According to LAK with a full core hole on r2SCAN geometries, an O atom (neighbours Ga at 1.85 Å (which has 4 O), Zn at 1.87 Å (3 O), Zn at 1.99 Å (4 O)) in a-InGaZnO4 (low density, 5.24 g/cc) (defect-free, quenched sample 3, 1 eV broadening, energy scale calibrated to ZnO's measured peak) (remark: not checked against measurements; a learned potential made the glass) has an O K-edge XAS peak cross-section (1st of 3 peaks) of 1.27 Mb, a σ_peak (O K-edge, 2nd of 3 peaks) of 0.58 Mb and an absolute height of the 3rd of 3 oxygen K-edge absorption peaks of 0.43 Mb.